Simulation summary

[RPBE] TaFeP (space group Pnma, orthorhombic), (210) surface plane: RPBE molecular adsorption energy of N2 = -0.49 eV